## MnCo5Sb in P4/mmm
DFT-LDA results
net magnetic moment μ: 0.0 μB/atom

## Co3Cu3Sn2 in Amm2
DFT (PBEsol) results
formation energy per atom: 0.0 eV/atom

## RbMgCrBr6 in P312
HSE06 hybrid DFT results
largest single-site spin moment (m_max): 3.057 μB

## IrCo2RuSi4 in Pmmm, under 10 GPa pressure
DFT (PBEsol) results
DOS within ~0.2 eV of E_F: 0.508 states/eV per atom